Relaxed structures from a DFT study of randomly placed Zn atoms on Al sites in Al (Fm-3m); 25.0 per 100 lattice sites

They can include metastable forms, forms that only their symmetry keeps from distorting, and reference structures, such as a clean host or a free molecule. Many lattices were held, and may come from another functional. Learned potentials proposed many of the starting structures, and made any amorphous part.

A periodic cell (156 Al and 52 Zn atoms), relaxed in PBEsol with the lattice free:
208
Lattice="4.0795 -10.0233 9.9801 3.9129 -7.9602 -11.8509 13.9114 5.9522 0.0843" pbc="T T T"
Al 3.916 -7.951 -11.843
Al 5.936 -7.962 -9.838
Zn 7.904 -5.961 -9.835
Al 11.893 -6.036 -9.817
Al 9.855 -3.994 -9.823
Al 13.858 -4.01 -9.799
Al 17.848 -4.013 -9.762
Al 15.833 -1.989 -9.784
Al 5.942 -5.964 -7.864
Al 5.955 -9.972 -7.845
Al 9.956 -9.97 -7.835
Al 3.95 -7.964 -7.85
Al 7.941 -7.971 -7.843
Zn 11.911 -8.006 -7.821
Al 9.913 -6.011 -7.822
Al 13.862 -6.044 -7.81
Al 17.873 -6.033 -7.779
Al 7.899 -3.98 -7.838
Al 11.872 -4.015 -7.825
Al 15.864 -4.028 -7.778
Al 13.867 -2.004 -7.813
Al 15.844 0.002 -7.808
Al 3.962 -5.964 -5.867
Al 5.947 -3.993 -5.871
Zn 7.915 -2.011 -5.88
Al 5.962 -11.994 -5.839
Al 9.953 -11.96 -5.846
Al 7.954 -9.975 -5.834
Zn 11.913 -9.981 -5.823
Al 5.98 -7.953 -5.838
Al 9.945 -7.993 -5.828
Al 13.869 -7.995 -5.815
Zn 17.892 -8.026 -5.796
Zn 7.934 -6.005 -5.84
Zn 11.9 -6.02 -5.835
Al 15.888 -6.03 -5.796
Al 9.904 -4.034 -5.83
Al 13.863 -4.048 -5.799
Al 17.895 -4.017 -5.769
Al 11.891 -2.018 -5.834
Al 15.875 -2.028 -5.797
Al 13.875 -0.02 -5.824
Zn 7.955 -7.987 -3.867
Zn 5.974 -6.004 -3.876
Al 9.93 -6.019 -3.859
Zn 3.981 -3.997 -3.91
Al 7.93 -4.033 -3.863
Zn 11.917 -4.041 -3.86
Al 5.951 -2.021 -3.909
Al 9.93 -2.026 -3.854
Al 7.937 -0.028 -3.918
Al 13.883 1.972 -3.862
Al 9.966 -13.979 -3.846
Al 7.982 -11.961 -3.847
Al 11.908 -11.976 -3.838
Al 15.925 -11.984 -3.811
Al 5.987 -9.954 -3.828
Zn 9.925 -9.983 -3.844
Al 13.917 -9.993 -3.834
Al 17.905 -9.965 -3.792
Al 3.987 -7.986 -3.846
Al 11.909 -8.007 -3.839
Al 15.903 -7.998 -3.809
Zn 19.89 -8.015 -3.793
Zn 13.872 -6.011 -3.843
Al 17.905 -6.04 -3.788
Al 15.885 -4.035 -3.802
Al 13.882 -2.043 -3.819
Al 11.899 -0.015 -3.836
Al 15.899 -0.033 -3.827
Al 7.988 -13.956 -1.867
Al 5.989 -11.99 -1.904
Zn 9.945 -11.963 -1.864
Zn 7.965 -9.989 -1.887
Al 11.898 -10.008 -1.858
Zn 6.007 -7.985 -1.927
Al 9.904 -8.026 -1.887
Al 13.916 -7.976 -1.857
Al 3.991 -5.983 -1.926
Zn 7.954 -6.023 -1.929
Zn 11.93 -6.031 -1.884
Al 13.872 -4.066 -1.859
Al 2.014 -4.008 -1.94
Zn 5.972 -4.029 -1.935
Al 9.999 -4.035 -1.903
Al 3.995 -2.034 -1.937
Al 7.939 -2.011 -1.886
Zn 11.935 -2.029 -1.89
Al 13.929 -0.054 -1.865
Al 5.963 -0.022 -1.918
Zn 9.929 -0.027 -1.902
Zn 11.918 1.963 -1.904
Al 13.902 3.96 -1.9
Al 10 -15.974 -1.846
Zn 11.944 -13.976 -1.847
Al 15.943 -14.016 -1.818
Al 13.933 -12.005 -1.843
Al 17.917 -11.985 -1.809
Zn 15.936 -9.992 -1.831
Al 19.883 -9.985 -1.802
Zn 17.904 -8.018 -1.82
Al 15.909 -6.004 -1.828
Zn 17.887 -4.027 -1.832
Zn 15.892 -2.069 -1.84
Al 6.009 -9.984 0.031
Al 3.974 -8.031 -0.001
Zn 7.968 -8.01 0.05
Al 6.004 -6.043 0.009
Zn 4.021 -4.03 0.024
Al 7.965 -4.038 0.022
Al 2.005 -2.011 0.02
Zn 5.987 -2.029 0.045
Al 3.988 -0.009 0.035
Al 8.002 -15.969 0.123
Al 9.988 -13.97 0.112
Zn 8 -11.976 0.078
Al 11.924 -12 0.109
Zn 9.93 -10.009 0.08
Al 13.944 -10.011 0.118
Al 11.942 -8.006 0.099
Al 15.953 -8.017 0.124
Al 9.964 -6.023 0.061
Zn 13.936 -6.012 0.112
Al 17.899 -6 0.133
Zn 15.902 -4.055 0.128
Zn 11.975 -4.048 0.103
Al 13.942 -2.063 0.093
Al 9.995 -2.015 0.052
Zn 15.919 -0.068 0.11
Zn 7.971 -0.033 0.06
Al 11.949 -0.048 0.071
Al 9.952 1.926 0.052
Al 13.923 1.93 0.098
Al 5.946 1.984 0.052
Al 11.926 3.95 0.073
Al 15.952 -11.998 0.153
Zn 17.925 -10.002 0.161
Al 19.899 -7.997 0.181
Zn 6.01 -11.963 2.049
Al 8.001 -10.025 2.044
Al 6.003 -8.027 2.03
Al 9.969 -8.02 2.048
Al 4.01 -6.03 1.99
Al 7.982 -6.042 2.044
Zn 11.995 -6.01 2.044
Al 2.024 -4.038 1.984
Al 6.002 -4.025 2.008
Al 10 -4.039 2.026
Al 4.028 -2.035 1.998
Al 7.996 -2.007 2.003
Al 5.996 -0.031 2.014
Al 8.008 -13.951 2.074
Zn 9.982 -12.001 2.08
Al 13.953 -12.026 2.138
Al 11.94 -10.043 2.084
Al 15.97 -10.016 2.13
Al 13.963 -7.999 2.075
Al 17.934 -7.989 2.14
Zn 15.93 -6.014 2.091
Zn 13.963 -4.057 2.073
Al 17.925 -4.057 2.119
Al 15.912 -2.064 2.096
Al 12.003 -2.037 2.073
Zn 13.955 -0.067 2.073
Zn 9.975 -0.046 2.057
Al 11.948 1.926 2.077
Al 5.997 -9.994 4.04
Zn 4.029 -8.009 4.014
Zn 8.002 -8.043 4.039
Al 11.992 -8.018 4.04
Al 6.01 -6.054 4.019
Al 10.001 -6.042 4.013
Al 4.032 -4.024 4.009
Al 8.004 -4.023 4.02
Al 12.006 -4.032 4.03
Al 9.967 -2.015 4.036
Al 6.034 -13.97 4.056
Al 8.019 -12.009 4.064
Al 10.003 -10.04 4.058
Al 13.968 -10.034 4.093
Al 15.969 -8.005 4.092
Al 13.979 -6.02 4.051
Zn 17.954 -6.031 4.102
Al 15.974 -4.054 4.078
Zn 13.975 -2.067 4.063
Al 12.002 -0.064 4.054
Al 15.934 -0.084 4.08
Al 6.042 -12.009 6.029
Al 8.024 -10.007 6.033
Zn 6.019 -8.017 6.003
Al 10.016 -8.041 6.022
Al 8.005 -6.051 5.993
Al 4.049 -6.027 5.999
Al 12 -6.034 6.047
Al 9.988 -4.025 6.016
Al 12.012 -2.026 6.028
Al 14.004 -8.043 6.088
Al 16.003 -6.033 6.075
Al 13.99 -4.036 6.053
Zn 17.97 -4.039 6.064
Al 15.97 -2.044 6.059
Al 6.053 -10.014 7.99
Al 4.063 -8.006 7.976
Al 8.027 -8.017 8.014
Al 10 -6.03 8.02
Al 15.997 -4.038 8.048
Al 12.02 -8.065 8.053
Al 14.014 -6.043 8.054

A periodic cell (156 Al and 52 Zn atoms), relaxed in PBEsol with the lattice free:
208
Lattice="4.0236 -7.9584 -11.9268 -11.9336 4.0358 -7.9431 7.9192 11.9233 -4.0089" pbc="T T T"
Zn -1.937 4.01 -21.865
Al -0.003 5.991 -21.867
Zn -5.915 -1.945 -19.89
Al -3.947 0.012 -19.915
Zn -1.935 2.047 -19.915
Al -3.921 4.024 -19.914
Zn 0.026 4.009 -19.898
Zn -1.949 5.984 -19.895
Al 2.005 5.982 -19.873
Al 0.003 7.974 -19.894
Al -1.943 -0.004 -17.954
Zn 5.987 3.994 -17.951
Al -5.903 -3.929 -17.909
Zn -3.932 -1.955 -17.916
Al -7.91 -1.949 -17.912
Al -5.907 0.023 -17.913
Al -3.913 2.031 -17.925
Al 0 2.027 -17.932
Al 3.999 2.012 -17.917
Al -1.955 4.026 -17.924
Zn 1.984 4.001 -17.912
Al -3.957 6.02 -17.932
Zn 0.01 5.976 -17.928
Zn 3.978 6 -17.927
Al -1.988 7.989 -17.937
Al 1.99 7.969 -17.924
Al -0.009 9.987 -17.919
Al -2.009 11.989 -17.88
Al 6.002 2.014 -15.955
Al 3.986 4.008 -15.958
Al 7.969 3.975 -15.958
Al 1.989 5.974 -15.952
Al 5.961 5.98 -15.98
Al -1.97 -5.91 -15.868
Zn 0.015 -3.958 -15.901
Zn -3.936 -3.949 -15.903
Al -5.9 -1.968 -15.917
Al -1.948 -1.997 -15.898
Al 1.981 -1.97 -15.901
Al -7.911 0.047 -15.915
Al -3.92 0.038 -15.926
Al 0.005 0.024 -15.909
Al 3.991 0.005 -15.915
Al -5.92 2.043 -15.905
Zn -1.98 2.024 -15.935
Al 1.997 2.019 -15.924
Zn -3.949 4.009 -15.931
Al 0.014 4.004 -15.936
Al -5.948 6.014 -15.906
Al -1.979 5.993 -15.931
Al -3.977 8.023 -15.921
Al -0.014 7.989 -15.94
Al 3.97 7.959 -15.938
Zn -2.002 9.984 -15.93
Al 1.971 9.978 -15.91
Al 6 0.002 -13.959
Al -2.011 3.971 -13.952
Al 0.043 -5.975 -13.942
Zn -1.95 -3.957 -13.922
Al 2.006 -3.962 -13.934
Al -3.936 -1.975 -13.917
Zn 0.016 -1.972 -13.93
Al 4.02 -1.99 -13.939
Al -5.915 0.049 -13.916
Zn 1.999 0.003 -13.926
Al -1.977 0.057 -13.929
Al -7.942 2.039 -13.897
Zn -3.954 2.026 -13.934
Al 0.012 2.016 -13.938
Al 3.986 2.012 -13.943
Al 8.012 1.983 -13.93
Al -5.938 4.022 -13.919
Zn 2.003 4.001 -13.938
Al 5.984 3.997 -13.925
Al 9.955 3.958 -13.926
Al -3.971 6.011 -13.924
Al 0.001 5.981 -13.931
Al 3.962 5.976 -13.935
Al 7.954 5.967 -13.936
Al 5.947 7.947 -13.93
Al -5.98 8.003 -13.901
Al -1.978 8.017 -13.924
Al 1.946 7.988 -13.924
Al -3.994 9.994 -13.928
Zn -0.026 9.969 -13.935
Al 3.955 9.963 -13.923
Al -1.991 11.968 -13.935
Al 2.008 -1.976 -11.952
Al 3.997 0.006 -11.953
Al 2.002 2.001 -11.959
Al 5.982 1.997 -11.955
Al -0.004 3.979 -11.958
Zn 7.967 3.975 -11.96
Al 9.941 5.967 -11.975
Al 7.937 7.954 -11.954
Al -4.02 11.977 -11.955
Al -2.049 13.955 -11.953
Zn -4.016 15.943 -11.958
Al 2.033 -5.984 -11.938
Al 0.032 -3.963 -11.941
Al 4.022 -3.98 -11.946
Al -1.955 -1.973 -11.946
Al 6.001 -2.003 -11.95
Al -7.951 0.04 -11.898
Al -3.941 0.05 -11.917
Al 0.001 0.018 -11.95
Al -5.945 2.028 -11.916
Zn -1.991 2.013 -11.934
Zn -9.942 2.071 -11.884
Al -7.953 4.038 -11.915
Al -3.977 3.989 -11.923
Al 3.97 4.01 -11.944
Al -5.978 6.024 -11.912
Al -1.996 6.017 -11.943
Al 1.972 5.998 -11.93
Zn 5.955 5.97 -11.944
Al 3.952 7.949 -11.924
Zn -3.98 8.004 -11.928
Zn -0.021 7.991 -11.93
Al 1.916 9.936 -11.914
Al -5.951 9.995 -11.918
Al -1.986 9.98 -11.932
Zn -0.034 11.956 -11.944
Zn 2.025 -3.969 -9.957
Al 6.003 -0.011 -9.953
Al -0.011 1.992 -9.952
Al 3.984 1.995 -9.952
Al 5.969 4.007 -9.977
Al -0.012 6.004 -9.96
Al 7.944 5.96 -9.977
Al -2.026 8.009 -9.956
Zn 1.97 7.977 -9.955
Zn -0.032 9.975 -9.957
Al -2.014 11.961 -9.958
Al 1.939 11.962 -9.97
Al -0.034 13.965 -9.989
Al 0.024 -1.976 -9.941
Al 4.009 -2 -9.95
Al -5.986 0.027 -9.885
Zn -1.974 0.025 -9.95
Al 2.007 0.021 -9.936
Al -7.949 2.043 -9.893
Al -3.972 2.016 -9.914
Al -9.942 4.033 -9.907
Al -5.994 4.039 -9.889
Al -1.995 3.997 -9.95
Al 1.996 3.985 -9.945
Zn -7.978 6.014 -9.919
Al -3.989 6.014 -9.931
Zn 3.974 5.99 -9.948
Al -5.941 8.008 -9.91
Al 5.941 7.953 -9.945
Al -7.958 10 -9.949
Zn -3.996 10.003 -9.943
Al 3.956 9.95 -9.918
Al 2.01 -1.998 -7.959
Al 0.008 0.013 -7.956
Zn 1.993 1.993 -7.956
Al 0.008 3.992 -7.956
Al 3.976 3.972 -7.965
Zn -5.996 6.004 -7.964
Al -2.014 6.007 -7.95
Al 2.011 6.009 -7.993
Al 5.938 5.987 -7.961
Zn -3.996 7.997 -7.969
Al -0.01 7.991 -7.987
Zn 3.974 7.973 -7.968
Al 7.938 7.967 -7.951
Al -2.022 9.997 -7.979
Al 1.965 9.965 -7.992
Zn 5.957 9.954 -7.959
Zn 3.947 11.945 -7.979
Al -1.974 -1.966 -7.937
Al -3.972 0.021 -7.936
Al 3.983 0.014 -7.943
Zn -5.973 2.036 -7.935
Al -1.994 1.997 -7.941
Al -3.997 4.019 -7.934
Zn -7.977 4.053 -7.944
Al -0.035 11.969 -7.94
Al 0.006 1.983 -5.952
Zn 3.969 1.98 -5.971
Al -6.007 4.045 -5.989
Al 2.005 3.976 -5.976
Zn -4.01 5.985 -5.979
Al 0.007 5.985 -5.969
Al 3.978 5.994 -5.968
Al -2.04 7.971 -5.997
Al 1.989 7.973 -5.991
Zn 5.958 7.986 -6.005
Zn 7.938 9.946 -6
Al 3.981 9.972 -6.043
Zn 5.951 11.908 -6.009
Al 0.008 -1.975 -5.922
Al -1.984 0.003 -5.917
Al 1.991 0.003 -5.941
Al -4.004 2.015 -5.935
Al -2.016 4 -5.945
Al -1.991 1.983 -3.953
Al 1.992 1.977 -3.961
Al 0.018 3.992 -3.967
Zn 1.986 5.97 -3.993
Al 3.999 7.967 -4.003
Al 5.967 9.953 -4.035
Zn -0.004 -0.013 -3.938
Al 3.953 3.966 -3.95
Al 0 1.965 -1.977
Zn 1.977 3.957 -1.992

A periodic cell (156 Al and 52 Zn atoms), relaxed in PBEsol with the lattice free:
208
Lattice="-0.0058 8.0022 12.0325 0.0004 -12.0256 8.0365 15.6894 -0.0038 -0.0051" pbc="T T T"
Al 3.95 0.011 0.018
Al 0.011 -1.999 2.02
Al 3.925 -2 2.001
Al 7.845 -1.982 2.008
Zn 11.764 -2.006 2.008
Al 1.953 -0.002 2.022
Zn 5.898 0.015 2
Al 9.811 -0.02 2.015
Al 13.72 -0.008 2.005
Al 0.007 -4.01 4.009
Al 3.927 -4.009 4.012
Al 7.844 -4.031 4.001
Al 11.756 -4.015 3.998
Zn 1.943 -1.999 4.03
Al 5.885 -1.985 4.002
Zn 9.811 -2.028 3.995
Al 13.749 -1.996 4.018
Zn 0.018 -0.034 4.033
Al 3.901 -0.012 3.997
Zn 7.844 -0.013 3.989
Al 11.767 -0.03 4.008
Al 1.943 1.98 4.017
Al 5.879 1.979 3.983
Al 9.8 1.998 4.011
Al 13.752 1.982 4.028
Al 1.969 -8.018 6.019
Zn 5.911 -8.005 6.012
Al 9.754 -7.982 6.043
Al 13.711 -8.022 5.994
Al 3.957 -6.057 5.987
Zn 7.824 -6.045 6.016
Al 11.755 -6.025 6.015
Al 15.684 -6.035 5.983
Al 1.956 -4.004 6.003
Al 5.907 -4.038 6.008
Al 9.772 -4.042 6.032
Al 13.735 -4.01 5.998
Zn 0.023 -1.984 6.02
Al 3.907 -1.986 6.015
Al 7.845 -2.011 5.996
Al 11.751 -2.029 6.017
Zn 1.948 -0.026 6.008
Al 5.886 -0.012 6.03
Al 9.789 -0.031 6.003
Al 13.768 -0.028 6.038
Al 7.836 1.985 6.013
Al 11.784 1.977 6.048
Al 1.942 3.986 6.019
Al 5.876 3.99 6.027
Al 13.727 3.997 6.043
Al 0.025 1.962 6.059
Al 3.887 1.953 6.053
Al 9.83 4.006 6.053
Al 11.735 -12.014 8.024
Al 5.885 -9.992 8.036
Zn 9.779 -10.005 8.042
Zn 13.71 -10.02 8.024
Zn 3.935 -8.018 8.029
Zn 7.852 -8.005 8.03
Al 11.728 -8.02 8.04
Al 15.682 -8.031 8.03
Al 1.979 -6.028 8.017
Al 5.915 -6.043 8
Zn 9.773 -6.02 8.031
Al 13.724 -6.008 8.044
Al 0.002 -4.001 8.027
Al 3.935 -4.01 8.015
Zn 7.834 -4.034 8.026
Al 11.763 -4.02 8.047
Al 1.952 -1.96 8.008
Al 5.9 -2.012 8.025
Al 9.781 -2.011 8.041
Al 13.74 -2.017 8.035
Zn 0.027 -0.007 8.012
Zn 3.909 -0.014 8.018
Zn 7.84 -0.003 8.031
Al 11.765 -0.031 8.04
Zn 1.962 1.953 8.015
Al 9.774 1.978 8.04
Zn 13.747 1.975 8.027
Al 3.9 3.985 8.047
Zn 11.772 3.991 8.025
Al 2.001 -10.011 8.051
Al 5.888 1.981 8.053
Al 0.009 3.99 8.052
Al 7.836 4.009 8.072
Zn 3.929 -10.015 10.042
Al 7.869 -10.012 10.01
Al 11.742 -10.008 10.025
Al 15.684 -10.037 10.048
Al 1.973 -8.031 10.046
Al 5.882 -8.027 10.015
Zn 9.792 -7.995 10.026
Al 13.729 -8.034 10.05
Al 3.943 -6.012 10.022
Al 7.864 -6.02 10.011
Al 11.742 -6.02 10.034
Al 15.682 -6.02 10.048
Al 1.964 -4.006 10.028
Zn 5.904 -4.028 10.019
Al 9.8 -4.006 10.025
Zn 13.707 -4.009 10.047
Al 0.012 -1.973 10.027
Al 3.924 -1.987 10.009
Al 7.84 -2.033 10.047
Zn 11.75 -2.021 10.046
Zn 1.964 -0.016 10.005
Al 5.915 -0.006 10.016
Al 13.729 -0.013 10.017
Al 0.032 1.947 9.989
Al 3.877 1.962 9.993
Zn 7.845 1.979 10.042
Al 11.764 1.977 10.024
Zn 1.951 3.981 10.02
Zn 5.878 3.981 10.024
Al 9.824 3.989 10.018
Al 13.708 3.988 9.993
Al 3.925 5.995 10.038
Zn 7.85 6.016 10.022
Zn 11.754 6.011 10.011
Zn 15.672 5.986 10.018
Al 9.765 -0.02 10.055
Al 3.924 -8.039 12.049
Al 7.855 -8.013 12.036
Al 11.761 -8.02 12.049
Al 1.953 -6.028 12.049
Al 5.901 -6.009 12.031
Al 3.933 -4.004 12.035
Al 15.671 -4.007 12.031
Al 1.952 -1.97 12.039
Al 5.898 -2.003 12.037
Al 13.721 -2.011 12.022
Zn 0.004 -0.01 12.038
Al 3.925 -0.004 12.028
Zn 7.856 -0.015 12.042
Al 11.726 -0.048 12.046
Al 1.947 1.954 12.035
Al 5.894 1.982 11.994
Zn 9.784 1.97 12.026
Al 13.741 1.962 12.023
Al -0.002 3.984 11.995
Al 3.914 3.978 12.001
Al 7.848 3.996 11.99
Al 11.753 3.991 12.027
Al 1.947 5.994 12.006
Al 5.901 6.008 12.003
Al 9.804 6.009 11.988
Al 13.706 5.988 12.009
Zn -0.002 -8.022 12.06
Al 9.821 -6.015 12.069
Al 13.703 -6.014 12.054
Al 7.882 -4.005 12.057
Al 11.73 -3.981 12.056
Zn 9.794 -1.997 12.055
Al 15.675 -6.031 14.044
Al 13.694 -4.014 14.05
Al 0.002 -1.975 14.045
Zn 11.709 -2.008 14.048
Zn 9.794 -0.012 14.028
Al 13.708 -0.021 14.049
Al 7.862 1.951 14.022
Al 11.74 1.968 14.03
Al 1.954 3.991 14.042
Al 5.888 3.974 14.029
Al 9.8 4.009 14.023
Al 13.714 3.987 14.037
Al 3.922 -6.024 14.067
Al 7.862 -6.008 14.075
Zn 11.758 -6.014 14.064
Al 1.953 -4.007 14.052
Al 5.902 -3.996 14.071
Zn 9.807 -3.997 14.06
Al 3.923 -1.974 14.064
Al 7.893 -1.972 14.064
Zn 1.962 -0.001 14.051
Al 5.9 0.005 14.061
Al -0.006 1.955 14.055
Al 3.925 1.967 14.053
Al 11.706 -3.99 16.044
Al 13.704 -2.023 16.029
Zn 3.94 -0.004 16.042
Al 11.717 -0.037 16.023
Zn 15.679 -0.011 16.036
Al 1.963 1.942 16.03
Zn 5.898 1.959 16.047
Al 9.769 1.959 16.043
Zn 13.711 1.974 16.033
Al 1.948 -6.029 16.086
Al 5.905 -6.021 16.11
Al 9.829 -6.022 16.086
Al 13.678 -6.025 16.066
Al 3.936 -4.006 16.085
Al 7.886 -3.999 16.096
Al 15.672 -4.038 16.061
Al 1.96 -1.968 16.05
Al 5.907 -1.977 16.08
Zn 9.781 -1.98 16.058
Zn 7.848 -0.005 16.051
Al 1.952 -4.011 18.077
Zn 5.897 -4.012 18.07
Zn 9.8 -4.018 18.065
Al 13.693 -4.027 18.057
Al 3.949 -1.98 18.061
Al 7.853 -1.984 18.076
Al 11.701 -2.014 18.067
Al 15.673 -2.007 18.052
Al 7.855 -4.006 20.031
Al 15.67 -4.023 20.053
